Simulation summary

bare Cu(111), ordered monolayer of the alkyne C12H5F17 (R-C≡CH → RCC* + ½ H2, R = 1H,1H,2H,2H-perfluorodecyl), 2.6 molecules per nm², 1 per cell; optB88-vdW on rev-vdW-DF2 geometries (remark: this kind of calculation missed its lab check; such changes were mostly too negative; noisy by about 0.05 eV); change in work function on coating -0.15 eV
bare m-HfO2(-111) surface, ordered monolayer of the phosphonic acid C11H25O4P (R-PO(OH)2 → RPO3H* + H*, R = 11-hydroxyundecyl, H* on a surface anion), 4.58 × 10¹⁴ molecules/cm², 2 per cell; optB88-vdW on rev-vdW-DF2 geometries (remark: this kind of calculation missed its lab check; such changes were mostly too negative; a proton has passed between the heads, so the equation gives their average form); change in work function on coating (the step in the vacuum level, with no band bending) -0.98 eV
hydroxylated α-Al2O3(0001), with 15.3 bridging OH per nm², ordered monolayer of the aminosilane C6H17NSi (O-H* + R-SiMe2(NMe2) → O-SiMe2R* + HNMe2, R = ethyl), 2.04 molecules per nm², 2 per cell; BEEF-vdW on rev-vdW-DF2 geometries (remark: this kind of calculation missed its lab check; such changes were mostly too negative); change in work function on coating (the step in the vacuum level, with no band bending) 0.28 eV